According to r2SCAN meta-GGA, Sc3V11C12 [P-1] has a bulk modulus B0 of 202 GPa.
According to DFT (PBEsol), Ti4CuAu3 [Pmm2] has a bulk modulus B0 of 152 GPa.
According to r2SCAN meta-GGA, Ta4PbC2PS2 [P-6m2] has a bulk modulus B0 of 133 GPa.
At the r2SCAN meta-GGA level, ErPt5Al2 [I4/mmm] shows a bulk modulus B0 of 198 GPa.
At the r2SCAN+rVV10 level, BeNiF6 [R-3] shows a bulk modulus B0 of 86 GPa.
At the r2SCAN+rVV10 level, Ca2BeGeSiO7 [P21] shows a bulk modulus B0 of 114 GPa.
At the r2SCAN+rVV10 level, HgZn6Ga2S9Cl2 [Imm2] shows a bulk modulus B0 of 43 GPa.
At the r2SCAN meta-GGA level, the platinum niobium nitride Pt2Nb4N3 [R-3m] shows a bulk modulus B0 of 275 GPa.
At the r2SCAN meta-GGA level, Sr3La5Mn4Ta4O24 [P1] shows a bulk modulus B0 of 151 GPa.
At the r2SCAN+rVV10 level, the hafnium molybdenum cobalt silicide HfMoCo2Si2 [Cmc21] shows a bulk modulus B0 of 227 GPa.
At the r2SCAN meta-GGA level, Th4CN3 [R-3m] shows a bulk modulus B0 of 177 GPa.
At the r2SCAN meta-GGA level, intermetallic LaAl4 [I4/mmm] shows a bulk modulus B0 of 73 GPa.